Simulation summary

vdW-DF-cx run on I-copper tungsten sulfide in No. 121 finished: ρ_calc = 5.02 g cm⁻³, signed distance to the hull of all other phases (positive above) = 78 meV per atom